Simulation summary

According to WC, IrCoNiAl (space group F-43m) has a volume of 12 Å³ per atom.
According to PET-OMAD-S (machine-learned potential), ordered Ba$_{0.5}$Sr$_{0.5}$HfO$_{3}$ (space group I-42m) (+1% isotropic strain within the (110) plane) has a volume of 14 Å³ per atom.